DFT results

Calculations on ordered WSe₀.₅S₁.₅ (space group #6) with r2SCAN+rVV10 (remark: without LO-TO splitting) yield a highest-frequency Γ mode without LO–TO splitting of 429 1/cm.
Calculations on n-type carriers in Ba₂BiScO₆ (space group #225) with HSE06 with spin–orbit coupling yield a Seebeck coefficient at 300 K and a carrier concentration of 1e+18 cm⁻³ of -525 μV/K, a Seebeck coefficient at 300 K and a carrier concentration of 1e+19 cm⁻³ of -329 μV/K, a Seebeck coefficient at 300 K and a carrier concentration of 1e+20 cm⁻³ of -149 μV/K and a Seebeck coefficient at 300 K and a carrier concentration of 1e+21 cm⁻³ of -40 μV/K.
Calculations on n-type carriers in IrAsP (space group #14) with r2SCAN with spin–orbit coupling (remark: The undoped crystal's own electrons and holes change the coefficient by 10 μV/K or more up to 10¹⁸ per cm³ at 900 K, and the second set's often at heavier doping and lower temperature too. Those values hang on the gap, and on giving electrons and holes the same relaxation time. r2SCAN usually makes a gap too narrow. HSE06 gives these bands a gap of 1.30 eV) yield a Seebeck coefficient at 600 K and a carrier concentration of 1e+18 cm⁻³ of -606 μV/K, a Seebeck coefficient at 600 K and a carrier concentration of 1e+19 cm⁻³ of -410 μV/K, a Seebeck coefficient at 600 K and a carrier concentration of 1e+20 cm⁻³ of -223 μV/K and a Seebeck coefficient at 600 K and a carrier concentration of 1e+21 cm⁻³ of -107 μV/K.
Calculations on LiBiPd2O4 (space group P4/nmm) with r2SCAN with spin–orbit coupling (remark: The undoped crystal's own electrons and holes change the coefficient by 10 μV/K or more up to 10¹⁸ per cm³ at 600 K and up to 10¹⁹ at 900 K, and the second set's often at heavier doping and lower temperature too. Those values, of which some even have their sign reversed, hang on the gap, and on giving electrons and holes the same relaxation time. r2SCAN usually makes a gap too narrow. HSE06 gives these bands a gap of 1.66 eV) yield an intrinsic electron or hole concentration at 300 K of 2e+14 per cm³, an intrinsic electron or hole concentration at 600 K of 1.9e+17 per cm³ and an intrinsic electron or hole concentration at 900 K of 2.7e+18 per cm³.
Calculations on ZnBeTe2 (space group Pmc21) with r2SCAN+rVV10 yield a root-mean-square displacement of zinc atoms along a at 298 K of 0.114 Å, an RMS atomic displacement (Zn, b axis, 298 K) of 0.112 Å, an rms vibrational amplitude of zinc in the c direction at 298 K of 0.109 Å, a root-mean-square displacement of beryllium atoms along a at 298 K of 0.112 Å, an RMS atomic displacement (Be, b axis, 298 K) of 0.111 Å and an rms vibrational amplitude of beryllium in the c direction at 298 K of 0.107 Å.
With r²SCAN, we obtain for SrAg₂GeS₄ (space group #23) a 44 component of the elastic stiffness tensor in Voigt notation of 19.1 GPa, a 55 component of the elastic stiffness tensor in Voigt notation of 19.8 GPa and a 66 component of the elastic stiffness tensor in Voigt notation of 19.2 GPa.
With HSE06 with spin–orbit coupling, we obtain for electrons in MgPTe3 (space group C2/m) a maximum S²σ/τ at 300 K for abs(S) ≥ 100 μV/K of 9.4 ×10¹⁰ W/(m K² s).
With r²SCAN, we obtain for Ag₂Mg₂F₇ (space group #227) (remark: has imaginary modes) a most imaginary phonon frequency of -41 1/cm.
With r²SCAN, we obtain for MgGa2TeO6 (space group C2/c) (at 600 K) a lattice heat conductivity of 3.7 W/mK, an isotopically pure lattice thermal conductivity of 3.8 W/mK, a lattice thermal conductivity κ_L for 100 nm grains of 3.0 W/mK, a lattice heat diffusivity of 1.2 mm²/s, a ρc_v of 3.19 MJ/(m³ K) and a heat-capacity-weighted mean anharmonic linewidth relative to frequency (%) of 3.9.
Calculations on C₁₈H₁₀Ca₂CuO₁₄ (space group #2) with HSE06 yield a high-frequency dielectric constant ε_∞ of 2.88, a n of 1.70, a n_max − n_min of 0.274, a sub-bandgap reflectance of 0.067 and an α_el of 41.8 Å³ per formula unit.
With HSE06 with spin–orbit coupling, we obtain for half-Heusler TiNiSn a σ/τ (undoped, 300 K) of 6e-05 ×10¹⁸ per Ω m s, a σ/τ (undoped, 600 K) of 0.053 ×10¹⁸ per Ω m s and a σ/τ (undoped, 900 K) of 0.64 ×10¹⁸ per Ω m s.
Calculations on TiW7 (space group Im-3m) with r²SCAN yield an average second-order on-site IFC of Ti atoms of 241 N/m and an average second-order on-site IFC of W atoms of 296 N/m.